Simulation summary

Within r2SCAN on r2SCAN+rVV10 geometries, one Ar atom in Si₂N₂O (amorphous) (remark: not checked against measurements; a learned potential made the glass; in some cells counted from a lower form of the glass) is found to have a median over 5 cells of the minimum solution energy (relative to the free gas, negative if bound) of 0.57 eV.